When LaZrZn$_{2}$ in P4/mmm, #123 is calculated with r2SCAN, the width of hyperbolic range is 0.00 eV and the mean interband ε2 from 800 to 2500 nm is 33.
We ran r2SCAN on La$_{2}$Cu$_{2}$Zn$_{3}$ in C2/m, #12 and found that its width of hyperbolic range is 0.00 eV and its mean interband ε2 from 800 to 2500 nm is 52.
We ran r2SCAN on La$_{4}$B$_{4}$Cl$_{5}$ in C2/m, #12 and found that its width of hyperbolic range is 1.03 eV and its mean interband ε2 from 800 to 2500 nm is 3.0.
When LaMg$_{8}$Pd$_{4}$ in I4/mmm, #139 is calculated with r2SCAN, the width of hyperbolic range is 0.00 eV and the mean interband ε2 from 800 to 2500 nm is 56.
When palladium antimonide in P2$_{1}$/m, #11 is calculated with r2SCAN, the width of hyperbolic range is 0.00 eV and the mean interband ε2 from 800 to 2500 nm is 43.
We ran r2SCAN on Sr$_{5}$Rh$_{3}$ in P6$_{3}$/mcm, #193 and found that its width of hyperbolic range is 0.00 eV and its mean interband ε2 from 800 to 2500 nm is 29.
When Y3Ni7Si2 in R-3m is calculated with r2SCAN, the width of hyperbolic range is 0.00 eV and the mean interband ε2 from 800 to 2500 nm is 41.
We ran r2SCAN on La$_{2}$PdZn$_{5}$ in Cmcm, #63 and found that its width of hyperbolic range is 0.00 eV and its mean interband ε2 from 800 to 2500 nm is 56.
We ran r2SCAN on CaPdAgZn in R3m, #160 and found that its width of hyperbolic range is 0.00 eV and its mean interband ε2 from 800 to 2500 nm is 21.
When Ti$_{2}$RhPt in P4/mmm, #123 is calculated with r2SCAN, the width of hyperbolic range is 0.00 eV and the mean interband ε2 from 800 to 2500 nm is 28.
When Ca3Ni2Sn3 in C2/m is calculated with r2SCAN, the width of hyperbolic range is 0.00 eV and the mean interband ε2 from 800 to 2500 nm is 32.
We ran r2SCAN on Sr$_{2}$ZnIn$_{2}$ in Amm2, #38 and found that its width of hyperbolic range is 0.00 eV and its mean interband ε2 from 800 to 2500 nm is 29.
When Y2Pt5Cu2Zn in P4/mbm is calculated with r2SCAN, the width of hyperbolic range is 0.00 eV and the mean interband ε2 from 800 to 2500 nm is 49.
We ran r2SCAN on MgPt$_{2}$Ge in Cmcm, #63 and found that its width of hyperbolic range is 0.00 eV and its mean interband ε2 from 800 to 2500 nm is 29.
When YMgPd$_{2}$Ga$_{2}$ in P$\bar{3}$m1, #164 is calculated with r2SCAN, the width of hyperbolic range is 0.00 eV and the mean interband ε2 from 800 to 2500 nm is 30.
We ran r2SCAN on LaZrAsO in P4/nmm, #129 and found that its width of hyperbolic range is 1.00 eV and its mean interband ε2 from 800 to 2500 nm is 3.0.
When Ag$_{5}$In in Amm2, #38 is calculated with r2SCAN, the width of hyperbolic range is 0.00 eV and the mean interband ε2 from 800 to 2500 nm is 43.
When YAgGa$_{6}$ in P4/mmm, #123 is calculated with r2SCAN, the width of hyperbolic range is 0.00 eV and the mean interband ε2 from 800 to 2500 nm is 61.
We ran r2SCAN on LaNiPO in P4/nmm, #129 and found that its width of hyperbolic range is 0.94 eV and its mean interband ε2 from 800 to 2500 nm is 1.3.
When YZrFe$_{4}$Si$_{4}$ in P4/mmm, #123 is calculated with r2SCAN, the width of hyperbolic range is 0.00 eV and the mean interband ε2 from 800 to 2500 nm is 32.
When CaNiPdGa$_{2}$ in I$\bar{4}$m2, #119 is calculated with r2SCAN, the width of hyperbolic range is 0.00 eV and the mean interband ε2 from 800 to 2500 nm is 39.
When CaPtSi in Pnma, #62 is calculated with r2SCAN, the width of hyperbolic range is 0.00 eV and the mean interband ε2 from 800 to 2500 nm is 34.
We ran r2SCAN on Y$_{2}$Rh$_{5}$InGa$_{2}$ in P4/mbm, #127 and found that its width of hyperbolic range is 0.00 eV and its mean interband ε2 from 800 to 2500 nm is 29.
When Ag$_{6}$Zn$_{2}$Al$_{3}$ in R$\bar{3}$m, #166 is calculated with r2SCAN, the width of hyperbolic range is 0.00 eV and the mean interband ε2 from 800 to 2500 nm is 64.